Calculated properties

fcc Cu Σ5(310)[001] symmetric tilt grain boundary with substitutional Ag, 1 Ag/(0.20 nm² GB), tension ⊥ GB, T = 0 K, fixed lateral cell, 40-site bicrystal, min. width 3.6 Å, GB–GB distance 12 Å, ε vs. clean bicrystal length, tension > 0 by PBEsol (remark: not fully relaxed) -> normal stress (at 19.5% strain) 12.5 GPa, normal stress (at 21% strain) 10.5 GPa